Simulation summary

formula; system; functional; remark; 0 K thermochemical limit for the reaction [eV]
the gas-phase ion-pair formation e⁻ + Mo(O)Et → MoEt⁺ (rearranged) + O⁻ + e⁻; -; ωB97M-V//ωB97X-D3(BJ); "not checked against measurements; unsure, as CCSD(T) disagrees"; 11.07
the gas-phase dissociative electron attachment e⁻ + CBrI → CI + Br⁻; -; PBE0-D3(BJ)//ωB97X-D3(BJ); not checked against measurements; -0.48
dissociative electron attachment to gas-phase Ta(O)H₂ yielding O⁻ and TaH₂; -; CCSD(T)//ωB97X-D3(BJ); "not checked against measurements; some of this molecule's thresholds have a large triples correction; a ground state's spin is unsure"; 7.21
ZrCl + Br⁺ + 2e⁻ channel in the electron ionization of gas-phase ZrClBr; -; PBE0-D3(BJ)//ωB97X-D3(BJ); "not checked against measurements; a ground state's spin is unsure"; 16.37
gas-phase dissociative electron attachment e⁻ + Ta(OEt) → Ta + OEt⁻; -; r2SCAN-D4//ωB97X-D3(BJ); "not checked against measurements; includes a large, rough spin-orbit shift; an atom's spin-orbit lowering may be too small"; 2.79
dissociative electron attachment to gas-phase GeBrI yielding I⁻ and GeBr; -; r2SCAN-D4//ωB97X-D3(BJ); not checked against measurements; -0.21
gas-phase DI channel e⁻ + C₂H₅Cl → 2e⁻ + CH₃CHCl⁺ + H; parent molecule: chloroethane; ωB97M-V//ωB97X-D3(BJ); -; 11.85
the gas-phase ion-pair formation e⁻ + C2H → CH⁺ + C⁻ + e⁻; parent molecule: ethynyl radical; CCSD(T)//ωB97X-D3(BJ); not checked against measurements; 16.86
gas-phase dissociative ionization e⁻ + Al(allyl)Me2 → AlMe2⁺ + allyl + 2 e⁻; -; CCSD(T)//ωB97X-D3(BJ); not checked against measurements; 9.13
gas-phase dissociative ionization e⁻ + IrCp(C2H4)2 → Ir(C2H4)2 + Cp⁺ + 2 e⁻; -; r2SCAN-D4//ωB97X-D3(BJ); not checked against measurements; 11.77
CF₂⁻ formation through loss of neutral CF in DEA to gaseous C₂F₃; parent molecule: trifluorovinyl radical; PBE0-D3(BJ)//ωB97X-D3(BJ); not checked against measurements; 2.85
gas-phase ion-pair formation e⁻ + ZnMe(iPr) → Zn(iPr)⁺ + CH3⁻ + e⁻; -; r2SCAN-D4//ωB97X-D3(BJ); not checked against measurements; 9.73
gas-phase dissociative ionization e⁻ + Ta(NtBu)(NEtMe) → Ta(NtBu) + NEtMe⁺ (rearranged) + 2 e⁻; -; r2SCAN-D4//ωB97X-D3(BJ); not checked against measurements; 9.11
the gas-phase dissociative electron attachment e⁻ + ZrOI → ZrI⁻ + O; -; r2SCAN-D4//ωB97X-D3(BJ); not checked against measurements; 6.82
the gas-phase dissociative ionization e⁻ + BrF3 → BrF2⁺ + F + 2 e⁻; -; r2SCAN-D4//ωB97X-D3(BJ); not checked against measurements; 13.09
dissociative electron attachment to gas-phase TaHF₄ yielding H⁻ and TaF₄; -; r2SCAN-D4//ωB97X-D3(BJ); not checked against measurements; 2.21
gas-phase ion-pair formation e⁻ + SiF4(PMe3) → SiF4⁻ + PMe3⁺ + e⁻; -; B2GP-PLYP-D3(BJ)//ωB97X-D3(BJ); not checked against measurements; 8.28
the gas-phase dissociative ionization e⁻ + C2HF5 → C2F5 + H⁺ + 2 e⁻; parent molecule: pentafluoroethane; PBE0-D3(BJ)//ωB97X-D3(BJ); -; 17.81
gas-phase ion-pair formation e⁻ + Sn(OH)(dmamp) → Sn(OH)⁻ + dmamp⁺ (rearranged) + e⁻; dmamp: 1-dimethylamino-2-methyl-2-propoxo; PBE0-D3(BJ)//ωB97X-D3(BJ); not checked against measurements; 7.91
gas-phase dissociative electron attachment e⁻ + AlF3(OMe2) → AlF2(OMe2) + F⁻; -; PBE0-D3(BJ)//ωB97X-D3(BJ); not checked against measurements; 3.63
gas-phase dissociative electron attachment e⁻ + SbH2(OiPr) → SbH(OiPr) + H⁻; -; PBE0-D3(BJ)//ωB97X-D3(BJ); not checked against measurements; 2.03
gas-phase dissociative electron attachment e⁻ + HfCl2(NMe2) → HfCl(NMe2) + Cl⁻; -; r2SCAN-D4//ωB97X-D3(BJ); "not checked against measurements; the spin-orbit correction may lower a closed shell slightly too much"; 1.92
the gas-phase dissociative electron attachment e⁻ + HfCl(NMe2) → HfCl + NMe2⁻; -; CCSD(T)//ωB97X-D3(BJ); "not checked against measurements; the spin-orbit correction may lower a closed shell slightly too much"; 3.67
the gas-phase ion-pair formation e⁻ + BMeCl2 → BCl2⁺ + CH3⁻ + e⁻; -; B2GP-PLYP-D3(BJ)//ωB97X-D3(BJ); not checked against measurements; 11.79
CCl₂ + O⁺ + 2e⁻ channel in the electron ionization of gas-phase COCl₂; -; B2GP-PLYP-D3(BJ)//ωB97X-D3(BJ); not checked against measurements; 20.83
the gas-phase dissociative electron attachment e⁻ + In(hmds) → In + hmds⁻; hmds: bis(trimethylsilyl)amido; B2GP-PLYP-D3(BJ)//ωB97X-D3(BJ); not checked against measurements; 1.11
gas-phase DI channel e⁻ + ZrOCl → 2e⁻ + ZrO⁺ + Cl; -; PBE0-D3(BJ)//ωB97X-D3(BJ); not checked against measurements; 11.59
gas-phase dissociative electron attachment e⁻ + NMe2Pr → (CH3)2NCH2CH2 + CH3⁻; parent molecule: N,N-dimethylpropylamine; r2SCAN-D4//ωB97X-D3(BJ); not checked against measurements; 3.51
gas-phase ion-pair formation e⁻ + AlH3(NEtMe2) → AlH2(NEtMe2)⁺ + H⁻ + e⁻; -; r2SCAN-D4//ωB97X-D3(BJ); not checked against measurements; 8.08
dissociative electron attachment to gas-phase GeF₂Cl₂ yielding F⁻ and GeFCl₂; -; B2GP-PLYP-D3(BJ)//ωB97X-D3(BJ); not checked against measurements; 1.81
gas-phase dissociative electron attachment e⁻ + Ge(CH2tBu)Cl3 → GeCl3 + CH2tBu⁻; -; ωB97M-V//ωB97X-D3(BJ); not checked against measurements; 3.17
dissociative electron ionisation of isolated YCl₃(PH₃) (products: YCl₃, PH₃⁺, 2 e⁻); -; ωB97M-V//ωB97X-D3(BJ); not checked against measurements; 10.65